First-principles data

Crystal; System; Functional; Remark; Result
F diffusion along the symmetric tilt grain boundary of hcp Ru with boundary plane (11-24) and tilt axis [1-100]; -; PBEsol; the same calculation in r2SCAN missed its lab check; "relative energy of substitutional F, referenced to the most stable F state there 0.00 eV; energy of the F interstitial relative to the lowest-energy F configuration there 0.11 eV"
F diffusion along the Rh(111)/O-terminated α-quartz SiO2(0001) coincidence interface; 13:4 surface unit cells, twist angle 13.9°, in-plane strain in SiO2 of -1.5% and -1.5%; r²SCAN; "this method missed its lab check; an idealized interface; a lower state lies just beyond the searched zone"; relative energy of substitutional F, referenced to the most stable F state there 0.00 eV
F diffusion along the fcc Rh Σ3[1-10](111) STGB; -; PBEsol; the same calculation in r2SCAN missed its lab check; "relative energy of substitutional F, referenced to the most stable F state there 0.00 eV; energy of the F_Rh–V_Rh pair relative to the most stable F state there 0.78 eV; energy of the F interstitial relative to the lowest-energy F configuration there 1.68 eV"